DFT results

VFe2S4 (Cm); TM (remark: doubtful: it includes the strain energy of another functional's geometry); mixing energy relative to V3S4 and Fe3S4 in the C2/m structure -4.759 meV/atom